We ran r2SCAN+rVV10 on lead monotelluride [Cm] and found that its shortest Pb–Te bond length is 3.00 Å.

We ran r2SCAN+rVV10 on C₂₆H₃₀Cu₂N₄O₁₀ [P1̄] and found that its shortest N–H bond length is 1.02 Å, its shortest H–C bond length is 1.08 Å, its shortest C–O bond length is 1.23 Å, its shortest N–C bond length is 1.33 Å, its distance between nearest carbon atoms is 1.39 Å and its shortest Cu–O bond length is 1.96 Å.